corundum (Al₂O₃), manganese substituting for aluminum (Mn_Al), charge +1, spin 3/2, about C3 symmetry, nucleus: O with 1 Mn at 1.87 Å and 3 Al at 1.88 to 2.02 Å, 1.87 Å from the atom with the most spin, mean of 3 alike by HSE06 => isotropic ¹⁷O hyperfine coupling a 0.12 MHz, axial ¹⁷O hyperfine coupling b (A∥ = a + 2b) 3.70 MHz, quadrupole coupling eQVzz/h of ¹⁷O -4.11 MHz, field-gradient asymmetry η 0.71, net spin on the atom (in its Voronoi cell) 0.022 electrons, net p spin on the atom (in its PAW sphere) 0.006 electrons
W(110) (clean surface), C atom (bonded to 3 H and C; C-C 1.53 Å; one of 2 alike) of intact adsorbed AlEt3, at a coverage of 0.88/nm² by r2SCAN+rVV10 (remark: at best metastable, as a reacted form is lower) => shortest bond length C-H 1.09 Å, longest bond length C-H 1.10 Å, height above the adsorbate-free surface's top heavy atom 3.6 Å
silicon-doped c-SrTiO₃ (Pm-3m) (Si on 6.25% of Ti sites, 1.0×10²¹ Si atoms per cm³), periodically doped with neutral impurities, r2SCAN cell parameters from before doping, excluding SOC by TASK on r2SCAN geometries (remark: not checked against measurements) => dopant scattering potential for electrons (rms matrix element times cell volume, between states 0.80 Å⁻¹ apart and 0.09 eV from the band edge) 56 eV Å³
SMoSe/SeMoS bilayer of Janus MoSSe in the AbA BcB configuration, biaxially strained by +4%, stacking written from the bottom layer up, anion sites capitalized by rev-vdW-DF2 with spin-orbit coupling (remark: not checked against measurements) => valence band maximum relative to the vacuum above (at Γ) -5.847 eV, share of the valence band maximum on layer 1 from the bottom 42 %, share of the valence band maximum on layer 2 from the bottom 58 %, conduction band minimum relative to the vacuum above (at K) -5.214 eV, share of the conduction band minimum on layer 1 from the bottom 100 %, share of the conduction band minimum on layer 2 from the bottom 0.00 %
amorphous In-Ga-Zn-O (In:Ga:Zn = 3:1:1), O atom (bonded to 2 In and 1 Ga; 3.26 Å from the defect) at an O vacancy (charge +2; the missing O was bonded to 3 In; nearest metals In at 2.2 Å, In at 2.5 Å, In at 3.1 Å, Ga at 3.5 Å and In at 3.5 Å) by HSE06 on r2SCAN geometries (remark: such values missed their lab check; a learned potential made the glass) => quadrupole coupling C_Q of ¹⁷O 4.70 MHz
solid Al2(C8H15N2)2(Et)4 (C8H15N2 has SMILES CCC(C)N=C1CCC[N-]1), molecular solid, space group: P21/c, formula units per primitive cell: 2 by r2SCAN+rVV10//rev-vdW-DF2 (remark: the same calculation in rev-vdW-DF2 missed its lab check on differences between like compounds; melting and decomposition are ignored) => log10 of the vapor pressure in Pa (25 °C) -5.6, log10 of the vapor pressure in Pa (100 °C) -0.7, log10 of the vapor pressure in Pa (150 °C) 1.6, log10 of the vapor pressure in Pa (200 °C) 3.4, sublimation temperature at a vapor pressure of 1 Torr 436 K
GaAl7N8 in Cm, interstitial Mg, an ordered alloy by r2SCAN with HSE06 band edges (remark: a lower state may be missing; the carriers may be the host's own; a further charge may be stable) => highest stable charge 2 e, lowest stable charge 0.00 e
unmodified rhodium (111), ordered monolayer of the phosphonic acid C2H7O3P (R-PO(OH)2 → RPO3H* + ½ H2, R = ethyl) by optB88-vdW on rev-vdW-DF2 geometries (remark: this kind of calculation missed its lab check) => packing density with the lowest energy per molecule (out of 3.22, 4.02 and 4.6) 4.02 molecules/nm²
4H-SiC in P63mc, B on Si's site next to a vacancy of Si, in its lowest form at each charge by r2SCAN (remark: the spin is unsure; the pair may not be bound; not checked against measurements) => lowest principal value of the elastic dipole (positive if it expands the crystal) (charge -3, Fermi level at the valence band top) -10.6 eV, middle principal value of the elastic dipole (positive if it expands the crystal) (charge -3, Fermi level at the valence band top) -5.2 eV, highest principal value of the elastic dipole (positive if it expands the crystal) (charge -3, Fermi level at the valence band top) 7.1 eV
a-Ga-Zn-O (cation ratio Ga:Zn = 1:2), O atom (bonded to 4 Zn; 2.47 Å from the defect) at an O vacancy (charge +2; the missing O was bonded to 1 Ga and 2 Zn; nearest metals Zn at 2.0 Å, Ga at 2.0 Å, Zn at 2.2 Å, Ga at 3.2 Å and Zn at 3.2 Å) by LAK on r2SCAN geometries (remark: such values missed their lab check; a learned potential made the glass; includes a lasting rearrangement of the glass) => quadrupole coupling C_Q of ¹⁷O 4.08 MHz
SiH₃I(ads) → SiH₂I(ads) + H(ads) on NiSi(010) (Ni/Si termination, b < a < c) by harmonic transition-state theory on rev-vdW-DF2 (remark: this method missed its lab check on barriers; it probably has a faster way to split) => log10 of the forward rate constant in s⁻¹ (200 °C) 12.8, log10 of the forward rate constant in s⁻¹ (300 °C) 12.9, log10 of the forward rate constant in s⁻¹ (400 °C) 12.9, log10 of the backward rate constant in s⁻¹ (300 °C, per site at unit coverages) 8.4, log10 of the reaction probability per collision from the gas (300 °C) 0.0
beta-Si₃N₄, carbon substituting for nitrogen next to magnesium substituting for silicon (C_N–Mg_Si), charge 0, spin 1/2, on the N site with 3 Si at a mean 1.73 Å, about C1 symmetry, nucleus: Si with 4 N at 1.63 to 1.99 Å, 2.9 Å from the atom with the most spin by r2SCAN on HSE06 geometries (remark: the isotropic part lacks core polarization) => isotropic ²⁹Si hyperfine coupling a -34.7 MHz, axial ²⁹Si hyperfine coupling b (A∥ = a + 2b) -4.12 MHz
amorphous In-Ga-Zn-O (In:Ga:Zn = 5:1:6), O atom (neighbours Zn at 1.94 Å (which has 3 O), Zn at 1.98 Å (4 O), Zn at 1.98 Å (4 O), In at 2.16 Å (5 O); 3.17 Å from the defect) at an O vacancy (charge +2; the missing O was bonded to 1 In and 2 Zn; nearest metals In at 2.2 Å, Zn at 2.7 Å, Zn at 2.8 Å, Zn at 2.8 Å and Zn at 3.0 Å) by r2SCAN (remark: such values missed their lab check; a learned potential made the glass; includes a lasting rearrangement of the glass; the sign means little, as η is near 1) => quadrupole coupling C_Q of ¹⁷O -2.39 MHz, field-gradient asymmetry η 0.96
neighbouring pair of P_Se substitutions in the same Se sublayer of a free-standing 2H-WSe₂ monolayer by HSE06 (remark: not checked against measurements) => formation energy when neutral (from black P and solid Se) 3.08 eV
InF3(01-12), reaction In(NMe3)2* + 3 F* → In vacancy + InF3(NMe3)2(g) at a top In atom (originally bonded to 6 F), 1.17 nm² cell by rev-vdW-DF2//r2SCAN+rVV10 (remark: not checked against measurements; a state may be metastable) => desorption energy of the etch product 2.27 eV
one Br atom on free-standing monolayer h-BN with a four-atom hole (one N and its three neighbours) by HSE06-D3(BJ) on r2SCAN+rVV10 geometries (remark: r2SCAN+rVV10 missed the one such barrier measured; bonds of the sheet break open; the top is no saddle, but the path's highest minimum; only between two bound sites, not for getting free; leaving the opening costs more; partly strain, at r2SCAN+rVV10's lattice constant) => barrier to pass through the sheet from its deepest site 1.01 eV
SiO₂ on (1-100) 4H-SiC, O atom (bonded to 2 Si at 1.63 to 1.64 Å with an angle of 157°; 2.2 Å from the defect's centre; 3.5 Å into the amorphous SiO2 from the interface) at an O vacancy (charge 0; 2.6 Å into the amorphous SiO2 from the interface) in a stack by r2SCAN ΔSCF on HSE06 geometries (remark: atoms' shifts narrowly missed their lab check; one small model of the interface) => core-level O 1s binding-energy shift (relative to the mean line inside the amorphous SiO2 without the defect) -0.26 eV
wurtzite AlN with Mg on 8.33% of the cation sites and Ti on 8.33% of the cation sites, (0001) film at -1% biaxial strain, one quasi-random Al40Mg4Ti4N48 cell, uniform polarization reversal through the layered hexagonal structure by PBEsol (remark: not checked against measurements) => switching barrier 357.2 meV per formula unit, energy of the reversed state relative to the start, with the dopants left in place 5.5 meV per formula unit, spontaneous polarization (half the charge switched along c) 133.1 μC/cm²
bare GaAs(110), etch step *GaF + F2(g) → *GaF-F + F (on 1 As), where F is shared with Ga (F2 splitting its F-F bond; once the site has reacted with 1 F2), 1.35 nm² cell by r2SCAN+rVV10 (remark: the molecule first splits at other atoms; the saddle covers only a later part of the step) => change in the cell's outward dipole (at the transition state, from the surface before the step) -0.18 e Å
reaction AlI3* → AlI2* + I* on Al-terminated θ-CuAl2(001) precovered with 2.2 acac per nm², 1.83 nm² cell, acac: acetylacetonate by RPBE//rev-vdW-DF2 (remark: the layer has a lower arrangement that the search missed; the surface itself rearranges; the layer rearranges into a higher form than its reference, and a lower one may exist; the clean surface's cell may differ in width; the clean surface's value is doubtful; the top lies below the separated reactants or products) => energy of the transition state less that on the clean surface, both relative to the gas 1.60 eV
zinc-blende AlAs in F-43m, C on As's site next to a vacancy of As, charge +2, Cs symmetry, local vibrational mode: the highest of 8, mainly a stretch of Al-C by PBEsol at r2SCAN's lattice (remark: the structure may be metastable in r2SCAN) => harmonic wavenumber (64-site cell, one k-point) 701 cm-1
amorphous In-Ga-Zn-O (In:Ga:Zn = 1:3:6), O atom (bonded to 2 Ga and 1 Zn; 3.56 Å from the defect) at an O vacancy holding two H (charge +2; as one H on metal and a hydroxyl; the missing O was bonded to 1 Ga and 3 Zn; nearest metals Ga at 1.6 Å, Zn at 2.1 Å, Zn at 2.1 Å, Zn at 2.6 Å and In at 3.4 Å) by r2SCAN (remark: such values missed their lab check; a learned potential made the glass) => quadrupole coupling C_Q of ¹⁷O 4.55 MHz, field-gradient asymmetry η 0.12
Cu(111) (clean), band of the bend of CH bonded to two C and Ru (the 2nd highest in wavenumber of 6 such; one mode per cell) at the reacting site after the step RuCp2 → Ru(C5H5)* + C5H5*, cell area 0.9 nm² by r2SCAN+rVV10 (remark: such values missed their lab check in r2SCAN+rVV10; the product may have lower forms) => harmonic wavenumber 1267 cm-1, harmonic wavenumber with D in place of H 993 cm-1
SiCl₂I₂_ads → SiCl₂I_ads + I_ads on silicon-terminated Mo₅Si₃(110) by rev-vdW-DF2 (remark: DFT didn't follow the whole path) => Si-I distance in the transition state (breaking bond) 2.89 Å, magnitude of the transition state's imaginary frequency (rigid slab) 43 cm-1, net Bader charge on the adsorbate in the transition state -0.29 e, zero-point correction to the forward barrier -0.01 eV